Q: What does DFT-PBE give for Sc$_2$Al$_3$InN$_6$ in Cm, monoclinic?
A: The E$_{mix}$ (ref. Sc$_5$InN$_6$ and Al$_5$InN$_6$, both C2/m) is 83.97 meV atom⁻¹.